First-principles data

LDA run on cubic HfO2 (Fm-3m) finished: mean electron mass = 0.79 m_e